DFT results

r²SCAN+rVV10 predicts that ZnCd$_2$Te$_2$Se (Cmc2$_1$) has a mean sound velocity (Debye average) of 1.91 km s⁻¹, a max. P-wave velocity V$_P$ over all directions of 3.85 km s⁻¹, a min. single-crystal sound speed (all directions) of 1.56 km s⁻¹, a Z$_{ac}$ (polycrystalline) of 20.3 MRayl and an amorphous limit of the lattice thermal conductivity at 300 K from the Cahill model of 0.39 W m-1 K-1. DFT (r2SCAN) gives In$_{10}$Si$_2$O$_{19}$ (Pm) a bulk modulus K of 88 GPa. DFT (r2SCAN) predicts that $\mathrm{V_{O}}^{×}$ in NiLa$_2$O$_4$ (P4$_2$/ncm) (oxygen-rich environment) has an E$_{form}$ of 4.63 eV. DD-r²SCANH with spin-orbit coupling gives MgTeO$_4$ (P2/c) a calculated E$_g$ of 5.27 eV. DFT (r2SCAN) gives Al$_3$Sc$_2$Gd$_3$O$_{12}$ (P1) a formation energy of -3.59 eV per atom. DFT (r2SCAN) predicts that the (130) surface of Cs2SiP2 (Ibam) has a surface energy of 0.16 J m⁻². HSE06 with spin-orbit coupling where it matters, at 300 K gives ordered Ba$_{0.5}$Ca$_{0.5}$Te$_2$ (P4/nbm) a density of states effective mass of holes calculated with the HSE06 hybrid functional of 0.46 m₀. r²SCANh predicts that MnBi$_8$Y$_7$Sr$_{16}$O$_{48}$ (P-1) has an atomic volume of 14.5 A^3/atom.